Calculated properties

When Al3 As4 In2 Sb1 (space group R3m, rhombohedral) is calculated with DFT-PBEsol, the formation energy is -0.25 eV/atom. When Ba1 Ge2 Ir2 La1 (space group P4mm, tetragonal) is calculated with vdW-DF-C09, the formation energy is -0.66 eV/atom. When Mg1 Rh2 W1 (space group P4/mmm, tetragonal) is calculated with hybrid DFT (HSE06), the formation energy is -0.41 eV/atom. When I6 Mn1 Na2 Sn1 (space group R3, rhombohedral) is calculated with DFT-PBEsol, the formation energy is -0.91 eV/atom. When Al2 B4 Cr1 Mn3 (space group Cm, monoclinic) is calculated with DFT (r2SCAN) (remark: doubtful), the formation energy is -0.37 eV/atom. We ran TPSS on Ag1 Al3 Ti2 (space group R-3m, rhombohedral) (remark: doubtful: it includes the strain energy of another functional's geometry) and found that its formation energy is -0.27 eV/atom. We ran LAK on Br4 K1 Na1 Tl2 (space group Cmmm, orthorhombic) and found that its formation energy is -1.59 eV/atom. We ran hybrid DFT (HSE06) on Ge1 W3 (space group P4/mmm, tetragonal) and found that its formation energy is 0.39 eV/atom.